With r²SCAN, we obtain for Ag_i in diamond cubic Si (most stable configuration on the diffusion path) (remark: this method missed its lab check) a relaxation volume in charge state +1 with the Fermi level at the valence band maximum of 14.2 Å³ and a defect relaxation volume in charge state +1 at EF = E_CBM of 11.4 Å³.

Calculations on a free-standing (111) slab of cubic (Fm-3m) ZrO2 with 5 cation layers (double-sided H2O adsorption, 2 per side per 45 Å² cell) with r²SCAN on r²SCAN+rVV10 geometries (remark: not checked against measurements) yield an energy of the parent bulk crystal relative to the bulk monoclinic (P21/c) phase of 167.6 meV per cation.

With r²SCAN+rVV10, we obtain for a freestanding (010)-oriented monoclinic Hf0.5Zr0.5O2 (P21/c) thin film with a thickness of 6 cation layers (alternating Hf and Zr planes, 2 O replaced by NH per 27 Å² cell on each surface) (remark: the same calculation in HSE06 missed its lab check; sensitive to the arrangement of H; the k-mesh can miss a band edge) an IE from the bulk valence band edge (two-face mean) of 5.83 eV.

Calculations on a pair of neutral He and Y atoms in vacuum (lowest electronic state found, relative to the separated-atom limit) with scalar-relativistic PBE0 (remark: not checked against measurements) yield a potential energy of interaction with the atoms 0.7 Å apart of 77.31 eV, a potential energy of interaction with the atoms 0.8 Å apart of 50.35 eV, a potential energy of interaction with the atoms 0.9 Å apart of 33.81 eV, a potential energy of interaction with the atoms 1 Å apart of 23.03 eV, a potential energy of interaction with the atoms 1.1 Å apart of 15.69 eV and a potential energy of interaction with the atoms 1.2 Å apart of 10.63 eV.

Calculations on the band of the Si-O stretch of OH bonded to Si (mixed with the motion of the slab's own bonds; one mode per cell) at the reacting site after the step Mo(CO)6 → Mo(CO)5* + CO on α-cristobalite SiO2(101) slab bearing 4.9 single silanols (≡Si-OH) per square nanometer of surface (1.6 nm² supercell) with r²SCAN+rVV10 (remark: not checked against measurements; the product may have lower forms) yield an IR band intensity per simulation cell (electric field along the surface normal) of 54 km/mol.

Calculations on a pair of neutral H and He atoms in vacuum (lowest state found, impact parameter b = 0, vs. Ecm) with scalar-relativistic ωB97M-V (remark: not checked against measurements) yield a minimum internuclear distance at a collision energy of 1 eV of 1.253 Å, a minimum internuclear distance at a collision energy of 3 eV of 0.845 Å, a minimum internuclear distance at a collision energy of 10 eV of 0.476 Å, a minimum internuclear distance at a collision energy of 100 eV of 0.1501 Å and a minimum internuclear distance at a collision energy of 300 eV of 0.0715 Å.

With a collision-limit estimate on CCSD(T)//PBE0-D3(BJ), we obtain for the gas-phase reaction ZnMe(dmp) → ZnMe + dmp (dmp: 3-dimethylaminopropyl) (remark: not checked against measurements) an upper bound on log10(k∞/s⁻¹) at 200 °C of -19.1, an upper bound on log10(k∞/s⁻¹) at 300 °C of -12.3 and an upper bound on log10(k∞/s⁻¹) at 400 °C of -7.5.

Calculations on rhombohedral HgMg3 (#155) (DFT-r2SCAN optimised crystal structure) with PBEsol + Boltzmann transport with a constant mean free path (remark: the same calculation in r2SCAN missed its lab check; the mean Hall coefficient's sign depends on the scattering that is assumed) yield an ordinary Hall effect (OHE) coefficient in a weak a-axis magnetic field at 295 K (negative for electrons) of 0.264 ×10⁻¹⁰ m³/C, a low-field ordinary RH (295 K, H ∥ c) of -0.729 ×10⁻¹⁰ m³/C and an ordinary ⟨RH⟩ (295 K, B → 0, orientation average) of -0.067 ×10⁻¹⁰ m³/C.

Calculations on a single Ag atom on unsupported pristine trigonal-prismatic (1H) monolayer WSe2 at 2% equibiaxial tensile strain with rev-vdW-DF2 on r²SCAN+rVV10 geometries (remark: not checked against measurements) yield a through-sheet diffusion barrier from where the atom lands of 3.51 eV.

Calculations on a surface O atom (bonded to Ru, and to 2 Si of the adsorbate; 1.0 Å above the adsorbate-free surface's top heavy atom) beside reacted trisilylamine (split into H4NSi3 (on O and Ru) and 5 × H (on Ru)) on Ru(0001), with a quarter layer of O in hcp hollows (2×2) (coverage 0.99 per nm²) with r²SCAN on r²SCAN+rVV10 geometries (remark: other products may be lower) yield a ground-state Bader charge of O of -1.52 e and a Bader charge on O in the core-hole state, including the charge of the hole of -0.95 e.

Calculations on initially clean amorphous HfO2 with 2.5 O atoms per nm² replaced by S (surface unit cell of 1.20 nm²) with RPBE//r²SCAN+rVV10 (remark: a rebuilt layer, which a real surface needn't reach; one patch of a glass that a learned potential made) yield a vacuum potential energy step change from the unmodified surface, relative to the deep-slab potential of 0.37 eV.

With dielectric-dependent range-separated hybrid r²SCAN, we obtain for substitutional defect Bi_S in an unsupported 1T-HfS2 sheet one monolayer thick (remark: such values missed their lab check) a (2+/1+) double donor level above the valence band of 1.08 eV, a (2+/1+) double donor level below the conduction band of 1.97 eV, an ε(+2/+1) vs. vacuum of -6.41 eV, a (1+/0) donor level above the valence band of 1.81 eV, a (1+/0) donor level below the conduction band of 1.25 eV and an ε(+1/0) vs. vacuum of -5.69 eV.

Calculations on a surface Ga atom (bonded to 4 O, and to N of the adsorbate; 2.0 Å below the adsorbate-free surface's top heavy atom) beside intact adsorbed Zr(NMe2)4 on clean amorphous InGaZnO4 surface (adsorbed at a surface density of 0.86 × 10¹⁴ per cm²) with PBEsol ΔSCF on r²SCAN+rVV10 geometries (remark: its lab check passed, but had no case like this; one small patch, and a learned potential made the glass; partly dissociated, with a bond stretched by over 18%; its calibration, in a metal, may not carry over) yield a Ga 2p3/2 core-electron binding energy (CEBE) from the adsorbate-free substrate's vacuum level on a scale anchored to one measured line of 1122.77 eV.

Calculations on antipolar orthorhombic (Pbca) HfO2 with Zr on 50% of the cation sites, with the dopants filling adjacent cation planes in turn, normal to the polar phase's a axis (relaxed lattice, Hf16Zr16O64 simulation cell) with LDA (remark: not checked against measurements) yield an energy referenced to the polar Pca21 structure of -16.1 meV per formula unit.

Calculations on the reaction SiN(CH3)2* + H* → HN(CH3)2* + Si* on Si-terminated MnP-type RhSi(011) (axes b < a < c) with r²SCAN+rVV10//rev-vdW-DF2 (remark: not checked against measurements) yield a ΔrE for separately adsorbed species of -0.34 eV.

With rev-vdW-DF2 on r²SCAN+rVV10 geometries, we obtain for one Bi atom on free-standing monolayer GaS with one S vacancy in the upper face (remark: not checked against measurements; may not be converged) a crossing barrier from the upper face to the lower face, with the landed adatom as initial state of 3.63 eV and an Ea for penetration of the sheet from below, from the landing site of 1.43 eV.

Calculations on the Ir(CH3C(CH2)CH3)(CO)3 adsorbate on the (Al,Ir)-terminated IrAl(110) slab with rev-vdW-DF2 yield a smallest bond length between Ir of the adsorbate and Al of the surface of 2.51 Å, a shortest adsorbate-surface Ir-Ir bond length of 2.88 Å, a smallest bond length between C of the adsorbate and Ir of the surface of 2.00 Å, a max. Ir-C bond length (adsorbate) of 2.26 Å, a longest carbon-carbon bond length in the adsorbate of 1.51 Å and a max. C-O bond length (adsorbate) of 1.18 Å.

Calculations on the gas-phase dissociative electron attachment e⁻ + Me2SO2 → CH3SO2CH2 + H⁻ (parent molecule: dimethyl sulfone) with r²SCAN-D4//ωB97X-D3(BJ) (remark: not checked against measurements) yield a thermodynamic threshold energy at 0 K of 3.53 eV.

Calculations on the reaction SiH4(g) → SiH3* + H* (dissociative adsorption) at the two atoms of one dimer (bare Si and bare Si) on clean 2×1 surface of pseudomorphic Si0.5Ge0.5(001) with the Si in-plane lattice parameter (in-plane strain −2.0%) (surface cell area 2.36 nm²) with rev-vdW-DF2//r²SCAN+rVV10 (remark: not checked against measurements; one random arrangement of the alloy) yield a precursor-state adsorption energy before reaction (negative = bound) of -0.43 eV and an energy of reaction, from isolated reactants to product of -1.90 eV.

With PBE0-D3(BJ), we obtain for gaseous [SiF2]2 a Si-L bond length (L bound through F) of 1.596 Å, a q(Si) of the central atom, IAO of 1.08 e, a net atomic charge of the central silicon atom by Bader partitioning of 1.72 e and a through-space distance between the two central atoms of 2.550 Å.

With HSE06, we obtain for hydrogen interstitial (H_i) in amorphous Ga-Zn oxide with Ga:Zn = 1:2 (mean of the values at the individual sites) (remark: a learned potential made the glass; probably too shallow; leaves out levels buried in the valence band, so may be too shallow) a filled Kohn-Sham level of H relative to the conduction band minimum, charge -1 of -2.33 eV.

With r²SCAN-D4//ωB97X-D3(BJ), we obtain for the gas-phase ion-pair formation e⁻ + GeCl2(NH2) → GeCl(NH2)⁺ + Cl⁻ + e⁻ (remark: not checked against measurements) a thermodynamic threshold energy at 0 K of 7.96 eV.

With HISS, we obtain for a Si dangling bond (backed by three Si, a centre of the Pb family) near the interface of SiO2 layer on Si(001) (model no. 2) (1.2 Å into the Si from interface 2, total charge 0, reaction: Si-H + HF → Si-F + H2) (remark: one path at one site in one model; more than one step, with one saddle converged; the products have a lower arrangement; not checked against measurements) an activation energy for the reverse reaction, Ea,r of 2.03 eV.

With r²SCAN with semicore states, we obtain for an O atom (bonded to 1 In, 1 Ga and 2 Zn at 1.95 to 2.13 Å) in amorphous In-Ga-Zn-O (In:Ga:Zn = 3:1:1) (non-defective cell, melt-quench realization 1) (remark: such values missed their lab check; a learned potential made the glass) a C_Q(¹⁷O) of 2.03 MHz.

With r²SCAN + SOC + Boltzmann transport with a constant mean free path, we obtain for Chevrel-phase YMo6S8 (R-3) (r2SCAN structure) (remark: not checked against measurements) a transverse orbital magnetoresistance Δρ/ρ at Bλ = 100 T nm (averaged over three axes) of 1.0 %, a transverse orbital magnetoresistance Δρ/ρ at Bλ = 1000 T nm (averaged over three axes) of 28 %, a longitudinal orbital magnetoresistance Δρ/ρ at Bℓ = 100 T nm, averaged over three axes of 0.41 % and a longitudinal orbital magnetoresistance Δρ/ρ at Bℓ = 1000 T nm, averaged over three axes of 15 %.

With r²SCAN+rVV10, we obtain for cation-codoped polar orthorhombic ZrO2 containing Gd (12.5% of cation sites) and Nb (12.5% of cation sites) (fully relaxed, single Zr24Gd4Nb4O64 SQS) a cell volume normalized per cation site of 34.43 Å³ and an average anion off-centring along the polar direction, relative to the fluorite sites of 0.282 Å.

Calculations on the cleavage of the Ge–O bond by aqueous OH⁻ in the Ge(OH)3-OGe(OH)3 cluster model of GeO2 (plus 3 explicit H2O, etchant conc. 1 M, proceeding associatively) with r²SCAN-D4/SMD//B3LYP-D4 (remark: this method missed its lab check; the change with temperature is unreliable) yield a log10 of the pseudo-first-order Eyring rate constant per bond in s⁻¹ at 80 °C and 1 mol/L etchant of 7.4.

Calculations on the gas-phase reaction PbH4 → PbH2 + H2 with r²SCAN-D4//PBE0-D3(BJ) (remark: not checked against measurements) yield a ΔH‡ (298 K), one step of 150.6 kJ/mol.

Calculations on an ordered monolayer of the carboxylic acid C19H38O2 (R-COOH → RCOO* + ½ H2, R = octadecyl) on Ir(111) (clean surface) (5.24 molecules/nm², 1 per cell) with BEEF-vdW on rev-vdW-DF2 geometries (remark: not checked against measurements; a thicker slab probably binds a little more strongly) yield an average reaction energy per adsorbate (uncoated surface and gas as reference, negative = favourable) of -1.60 eV.

With LDA, we obtain for Pca2₁ Hf0.5Zr0.5O2 with 12.5% Sc on cation sites, compensated by vacancies on 3.12% of O sites (unstressed, one Hf14Zr14Sc4O62 SQS, uniform polarization inversion, SA-type oxygen displacement across the cation planes, Pbcm structure on the path) (remark: not checked against measurements) an energy barrier for polarization reversal of 179.7 meV per formula unit, a reaction energy of polarization switching, E_final − E_initial, without dopant rearrangement of 17.3 meV per formula unit and a half of the polarisation reversal 2P_s along the c-axis of 76.0 μC cm⁻².

Calculations on thermal ALD of CoSi2 on Si-terminated CoSi2(111) from CoCp(CO)2, then SiCl4, then H2 (doses: 10 Pa for 2 s then 100 Pa for 10 s then 100 Pa for 10 s, with 5 s purges) with a mean-field microkinetic model on r²SCAN+rVV10//rev-vdW-DF2 (worse than guessing on published processes) (remark: this model missed its lab check; growth from the precursor alone may be false; the model has no sink for the precursor's carbon, so any that stays limits growth; self-limited growth, off the film's composition, with solid C favoured; not yet steady) yield a net Co gain per ALD cycle at a substrate temperature of 400 °C of 0.61 atoms/nm² and a net Si gain per ALD cycle at a substrate temperature of 400 °C of 0.039 atoms/nm².

With PBEsol, we obtain for wurtzite AlN with Ti on 8.33% of the cation sites and C on 8.33% of the anion sites (stress-free, one quasi-random Al44Ti4C4N44 cell, single domain) (remark: not checked against measurements) a stress-form piezoelectric constant (e33) of 1.88 C m⁻², a stress-form piezoelectric constant (e31) of -0.66 C m⁻², a stress-form piezoelectric constant (e15) of -0.28 C m⁻² and an e31,f piezoelectric coefficient of a substrate-clamped film of -1.39 C m⁻².